Calculated properties

1. GeO14Sc4Si3 in P1: rigid-ion Morse (force field) bulk elastic modulus 150 GPa
2. H8NpY3 in Pm-3m: DFT-PBEsol (remark: not the ground state) bulk elastic modulus 87 GPa
3. Y2C3N6 in C2/m: PET-OMAD-S (machine-learned potential) bulk elastic modulus 105 GPa
4. CaO4W in P2/c: PET-OMat-S+D3(BJ) (machine-learned potential) bulk elastic modulus 97 GPa; vs measured: CaO4W (I41/a): bulk modulus = 78 GPa
5. InPt2Y2 in P4/mbm: DFT-PBEsol bulk elastic modulus 109 GPa
6. CoMn4Te6 in R-3: DFT-r2SCAN (remark: doubtful) bulk elastic modulus 53 GPa
7. V3Se2S2 in Cm: MACE-MPA-0 (machine-learned potential) bulk elastic modulus 67 GPa
8. Y6Lu2O in Fm-3m: SevenNet-l3i5 (machine-learned potential) bulk elastic modulus 48 GPa